Computed values

Formula	Case	Functional	Remark	Result
H-covered Si(001)-2×1, strained by +3.0% in its plane	reaction SiCl2(g) + H* → SiHCl2* (insertion in a surface bond) at a surface Si atom, 2.51 nm² cell	rev-vdW-DF2//r²SCAN+rVV10	not checked against measurements	energy of adsorption before reaction, with negative values for bound states -0.63 eV; E(product) − E(separated reactants) -1.76 eV
fluorinated monoclinic ZrO2(-111), with 18.0 F per nm²	ligand transfer F* + HI → I* + HF, which hands I to a top Zr atom (originally bonded to 5 F and 3 O), 1.33 nm² cell	RPBE//r²SCAN+rVV10	not checked against measurements; the starting site has a lower form; the surface is metastable, as it has a lower form	energy of adsorption before the reaction step (negative if bound) 0.28 eV; ΔE<sub>r</sub> from isolated reactants to desorbed products 0.79 eV; reaction energy with products still adsorbed, relative to the separated reactants 1.31 eV; E<sub>des</sub> of the gaseous product -0.52 eV